Computed values

Calculations on the gas-phase reaction ZrCl3(NEt2) → ZrHCl3 + EtN=CHMe with PBE0-D3(BJ) yield an imaginary frequency of the transition state (absolute value) of 198 1/cm, a TS C-H bond distance (cleaving bond) of 1.910 angstrom, a TS Zr-N bond distance (cleaving bond) of 2.292 angstrom and a r‡(Zr···H), forming of 1.882 angstrom.
Calculations on the vacancy-zinc pair (VO–ZnGa) in IGZO (No. 10) (ordered cation sublattice, most stable configuration taken separately for each charge state) with r2SCAN meta-GGA (remark: not checked against measurements) yield a defect relaxation volume in charge state -1 at EF = E_VBM of -4.4 Å³, a relaxation volume ΔV_rel of the -1 charge state, Fermi energy at the conduction band edge of -7.6 Å³, a slope of defect formation energy vs. (001) biaxial tensile strain, charge state -1, Fermi level at VBM of 62 meV/% and a strain sensitivity of the charged-state formation energy at the VBM, q = -1, uniaxial tensile stress along [100], signed per unit tensile strain of 28 meV/%.